AgAl (space group Fd-3m), (001) surface, 6.0 Å film | r²SCAN+D4 | workfunction 4.34 eV
tetragonal Ni₄Mg₂C (001) surface (space group I4₁/amd), film thickness 16.8 Å | DFT-PBEsol | workfunction 4.05 eV
andalusite (Al₂SiO₅), Cd atom occupying an Al lattice site (5-fold site), 1 of 8 replaced | r²SCAN+rVV10 | total spin magnetic moment of the cell 1 μ_B | largest atomic spin magnetic moment 0.189 μ_B
tetragonal Cr₂TeO₆ (001) surface (space group P4₂/mnm), film thickness 18.3 Å | DFT-HSE06 | ionisation energy 8.35 eV
orthorhombic PtPd₅Hf₁₀ (space group Cmmm), pair in the close arrangement | DFT-r2SCAN | closest separation of the Pt atom pair 3.273 angstrom
monoclinic InCuMgTe₃ (space group Cm) | PET-OMat-S (machine-learned potential) | cell volume per atom 32.3 Å^3/atom
trigonal GaRbPH (space group P3m1), neutral Rb vacancy, simulation box of 36 atoms | DFT-HSE06 | calculated largest gap near EF 2.587 eV | calculated energy of the lowest unoccupied state relative to the highest occupied state 0.000 eV
PtAu3 (space group Pmm2) | DFT-r2SCAN | average DOS within approximately ±0.4 eV of the Fermi level 0.406 states/eV per atom
rock-salt ZnO, Cd atom occupying a Zn lattice site, 1 of 16 replaced | DFT-HSE06 (remark: doubtful: it includes the strain energy of another functional's geometry) | substitutional energy 1.23 eV
trigonal ordered HfS₀.₇₅Se₀.₇₅Te₀.₅ (space group P3m1), neutral Hf vacancy (site 1 of 4), simulation box of 36 atoms | r²SCAN+D3(BJ) | mean radial displacement of the defect's first coordination shell (positive outward) -0.079 angstrom | maximum change in position of a host atom 0.123 angstrom
famatinite-type Cu₃AsSe₄, Br atom occupying a Se lattice site, 1 of 16 replaced | HSE12s | average DOS within approximately ±0.4 eV of the Fermi level 0.235 states/eV per atom
triclinic Sb₂SeTe₂ (space group P-1), 2D form, 2 monolayers | MACE-MPA-0+D3(BJ) (machine-learned potential) (remark: doubtful) | cleaving energy 0.47 J m⁻²